Calculated properties

## orthorhombic CsAlSeTe [Fmmm, No. 69], +1.5% uniaxial strain along [010]
optB88-vdW results
reciprocal of the direction-averaged inverse hole effective mass: 0.603 m_0
E_strain: 0.561 meV atom⁻¹
uniaxial stress σ (positive in tension): 0.343 GPa

## monoclinic Zn₂HfSnN₄ [Pc, No. 7], +1.5% uniaxial strain along [010], other dimensions held
PBE results
remark: doubtful
reciprocal of the direction-averaged inverse hole effective mass: 1.496 m_0

## monoclinic K₃TaNb₂O₉ [Cm, No. 8]
r2SCAN results
remark: doubtful
reciprocal of the direction-averaged inverse hole effective mass: 1.566 m_0

## YBiIn2O6 [P-3m1], +4.5% biaxial strain in the (0001) plane
PBEsol results
reciprocal of the direction-averaged inverse hole effective mass: 1.931 m_0
E_strain: 32.25 meV atom⁻¹
average in-plane stress (tensile positive): 7.252 GPa

## M'-type yttrium orthotantalate, -1% uniaxial strain along [010]
PBE results
reciprocal of the direction-averaged inverse hole effective mass: 1.998 m_0
E_strain: 0.539 meV atom⁻¹
uniaxial stress σ (positive in tension): -1.159 GPa

## ordered ZrSe₁.₅S₀.₅, sheet, +3% biaxial strain in its plane
PBEsol results
reciprocal of the direction-averaged inverse hole effective mass: 0.190 m_0
E_strain: 17.40 meV atom⁻¹
avg. in-plane σ_2D (tension > 0): 2.224 N/m

## ilmenite magnesium metastannate, at 2.5 GPa
PBEsol results
reciprocal of the direction-averaged inverse hole effective mass: 1.855 m_0

## orthorhombic AlB₃N₄ [Pmm2, No. 25], at 2 GPa
optB88-vdW results
remark: doubtful
reciprocal of the direction-averaged inverse hole effective mass: 1.183 m_0

## tetragonal ordered Ba₀.₅Sr₀.₅Hf₀.₅Ti₀.₅O₃ [P4/nmm, No. 129], -0.75% biaxial strain in the (001) plane
PBEsol results
remark: doubtful
reciprocal of the direction-averaged inverse hole effective mass: 1.276 m_0

## tetragonal yttrium orthoniobate [P4̄m2, No. 115]
PBE results
reciprocal of the direction-averaged inverse hole effective mass: 1.461 m_0

## defect chalcopyrite cadmium selenogallate [I4̄, No. 82]
GLLB-SC results
reciprocal of the direction-averaged inverse hole effective mass: 0.392 m_0

## trigonal ordered SnS₁.₅Se₀.₅ [P3m1, No. 156], +0.5% biaxial strain in the (0001) plane
optB88-vdW results
remark: doubtful
reciprocal of the direction-averaged inverse hole effective mass: 0.812 m_0

## rhombohedral ordered Ge₀.₅Sn₀.₅BrI [R3m, No. 160], +2.4% uniaxial strain along [1-100], other dimensions held
PBE results
reciprocal of the direction-averaged inverse hole effective mass: 1.622 m_0

## monoclinic Na₆SnWO₈ [P2, No. 3]
PBEsol results
remark: doubtful
reciprocal of the direction-averaged inverse hole effective mass: 2.667 m_0

## RbLiTaNbO6 [R3], on the lattice of KLiTaNbO6
PBEsol results
remark: doubtful
reciprocal of the direction-averaged inverse hole effective mass: 1.849 m_0

## trigonal MgZrCSe [P3m1, No. 156]
vdW-DF results
remark: doubtful
reciprocal of the direction-averaged inverse hole effective mass: 5.309 m_0